First-principles data

Within r2SCAN on HSE06 geometries, the In–Zr complex (In_Hf–Zr_Hf) in monoclinic HfO2 (charge 0, spin 1/2, about C1 symmetry, nucleus: O with 2 Hf at 2.07 to 2.11 Å, 1 O at 2.33 Å and 1 In at 2.49 Å, with the most spin) is found to have an oxygen-17 quadrupole coupling constant (QCC) of -10.4 MHz and a Voronoi spin population of the atom of 0.567 electrons.
The Cl–Ga complex (Cl_O–Ga_Al) in corundum (Al2O3) (charge 0, spin 1/2, about C1 symmetry, nucleus: O with 3 Al at 1.83 to 1.93 Å and 1 Ga at 1.98 Å, 1.98 Å from the atom with the most spin) was studied in r2SCAN on HSE06 geometries (remark: this charge is never the stable one; the sign means little, as η is near 1), where its oxygen-17 quadrupole coupling constant (QCC) equals 1.58 MHz.
Within r2SCAN on HSE06 geometries, N on O's site next to N on O's site in monoclinic ZrO2 (P21/c) (charge +3, spin 1/2, on the O site with 3 Zr at a mean 2.09 Å and the O site with 3 Zr at a mean 2.09 Å, about C1 symmetry, nucleus: O with 4 Zr at 2.05 to 2.34 Å, 3.64 Å from the atom with the most spin) is found to have an oxygen-17 quadrupole coupling constant (QCC) of 0.82 MHz and a Voronoi spin population of the atom of 0.014 electrons.